{"compound": "thermal ALD of Mo on Mo(321) from MoO2Cl2, then Al(CH3)3", "system": "doses: 10 Pa for 2 s then 100 Pa for 10 s, with 5 s purges", "method": "a mean-field microkinetic model on rev-vdW-DF2 (worse than guessing on published processes)", "remark": "this model missed its lab check; every site acts as a step edge in the model; saturation is unsure, as dense layers rebuild the surface; no growth of Mo, with solid Al2O3 favoured; that may be false, as this functional puts deposition too far uphill", "net Mo growth per cycle (300 °C) [atoms/nm²]": 0.00, "net Mo growth per cycle (400 °C) [atoms/nm²]": 0.00}